First-principles data

At the HSE06+D3 level, AsS₂ (space group C2/m) shows a calculated direct band gap of 2.258 eV and a directionally averaged hole effective mass (harmonic mean) of 0.391 m₀.
According to HSE06, TiAg (space group Pm3̄m) (with the lattice vectors of TiRu) (remark: doubtful) has a magnetic moment per atom of 0.54 μB per atom.
According to PBEsol, Cu6Pb (space group R-3m) has a cell volume per atom of 13.6 A^3/atom.
According to HSE06, Ag₈Ga (space group I4/mmm) (remark: doubtful) has a density of states within about 0.2 eV of the Fermi energy of 0.254 states/eV per atom.